First-principles data

When Pd2PtSn (space group P4/mmm) (-1.5% biaxial strain in the (001) plane) is calculated with rVV10, the avg. Fermi velocity v$_{F}$ is 2.284 10⁵ m/s, the energy difference ΔE with respect to the unstrained lattice is 5.082 meV per atom and the average in-plane stress (tensile positive) is -3.273 GPa.
We ran SCAN on Zn$_{2}$CuCd (space group P4/mmm, No. 123) (remark: doubtful) and found that its avg. Fermi velocity v$_{F}$ is 13.84 10⁵ m/s.